DFT results

We ran rev-vdW-DF2 on MoN (molybdenum mononitride) in #194 and found that its density of states within about 0.4 eV of the Fermi level is 0.412 states/eV per atom.